First-principles data

formula; space group; lab value; functional; remark; result
Fe5Ni4; I4/mmm; -; r2SCAN; -; "largest atomic moment 2.95 μB; magnetisation 1.94 T; size of the spin polarisation at Fermi level 58 %; lead of parallel spins over the best other order 34 meV per magnetic atom"
TbVO3; Pnma; ordered moment 7.6 μB (for Tb, 1.5 K); r²SCAN+U; 4f moments left out; "largest atomic moment 1.48 μB; magnetisation 0.00 T; lead of parallel spins over the best other order -9 meV per magnetic atom"
triclinic vanadium oxide V₄O₇; P-1, no. 2; -; r²SCANh; -; "largest atomic moment 1.44 μB; magnetisation 0.63 T; lead of parallel spins over the best other order 2 meV per magnetic atom"
tetragonal ordered ScIn₀.₇₅Al₀.₂₅; P4/mmm, no. 123; -; vdW-DF-cx; the magnetic order is undecided; "largest atomic moment 0.30 μB; magnetisation 0.00 T; size of the spin polarisation at Fermi level 0.00 %; lead of parallel spins over the best other order -3 meV per magnetic atom"
monoclinic cobalt rhodium sulfide CoRhS₄; P2₁/c, no. 14; -; r2SCAN; -; "largest atomic moment 1.62 μB; magnetisation 0.26 T; size of the spin polarisation at Fermi level 72 %; lead of parallel spins over the best other order 20 meV per magnetic atom"
TaMo2O6; P42/mnm; -; r2SCAN; -; "largest atomic moment 1.02 μB; magnetisation 0.00 T; lead of parallel spins over the best other order -64 meV per magnetic atom"
trigonal manganese hafnium chloride MnHfCl₆; P-31c, no. 163; -; r²SCAN+U+rVV10; the magnetic order is undecided; "largest atomic moment 4.49 μB; magnetisation 0.00 T; lead of parallel spins over the best other order 0.0 meV per magnetic atom"
Zr3Zn3O; Fd-3m; -; r2SCAN; -; "largest atomic moment 0.04 μB; magnetisation 0.03 T; size of the spin polarisation at Fermi level 9 %"